Computed values

compound  space group  system  theory  remark  result
VWN2Se2  P4/mmm, tetragonal  -  PBE+D3(BJ)  -  density 8.293 g/cm³; mean distance to the nearest neighbour 2.208 Å; lattice constant a 4.029 Å; lattice constant c 5.191 Å; mean distance from the V site to its 4 nearest neighbours 2.014 Å
ordered In0.5Al0.5Sb  P-4m2, tetragonal  -2.25% biaxial strain in the (001) plane, other dimensions held  LDA  without LO-TO splitting  top optical phonon 330 cm-1
ordered Sn0.125Ge0.875  P-43m, cubic  -  GFN1-xTB (tight binding)  -  bulk modulus 70 GPa
ZrTa5N6  C2/m, monoclinic  -  MACE-MPA-0 (machine-learned potential)  -  bulk modulus 286 GPa
copper zinc tin sulphide (Cu2ZnSnS4)  Pmn21, orthorhombic  -  WC  doubtful: the gap is so narrow that the bands may be crossed or inverted  computed band gap 0.04 eV
Sc2ZnSnO6  P-6m2, hexagonal  at 8 GPa  GGA-PBEsol  -  change in volume -4.303 %
LaFe4As12  Im-3, cubic  on the lattice of LaFe4P12  GGA-PBE  doubtful  density of states within about 0.4 eV of the Fermi level 0.307 states/eV per atom
K2Bi2Co2O7  C2/m, monoclinic  -  PBE+U  -  net moment 0.00 μB/atom